Simulation summary

V3MoS5Se3 (P3m1), on the lattice of W3MoS5Se3
functional: r²SCAN+D3(BJ)
lowest ω_opt(Γ) (< 0 if imaginary): 17.08 cm⁻¹

Nb2TiMo (Fm-3m, cubic)
functional: SevenNet-0 (machine-learned potential)
lowest ω_opt(Γ) (< 0 if imaginary): 57.68 cm⁻¹